First-principles data

crystal; symmetry; case; method; remark; theoretical band gap [eV]; expt.
rhombohedral LiCuAl₂O₄; R-3m; (1+1) SL; hybrid DFT (HSE06); -; 3.3; -
tetragonal NaInS₂; I-42d; -; hybrid DFT (HSE06); -; 3.1; NaInS2 (R-3m): band gap 2.3 eV
tetragonal FePt₂Pd; P4/mmm; -; DFT (PBEsol); not the ground state; 0.0; -
rhombohedral In₅B₂AsSb₆; R3m; -; DFT-LDA; -; 0.0; -